Computed values

[PBEsol on HSE06 geometries] zinc oxide, S_O-S_O associate, charge +1, spin 1/2, about Cs symmetry, nucleus: Zn with 2 O at 1.89 Å and 2 S at 2.27 Å, 2.27 Å from the atom with the most spin (remark: this charge is never the stable one; the sign means little, as η is near 1): zinc-67 nuclear quadrupole coupling constant (NQCC) = -30.4 MHz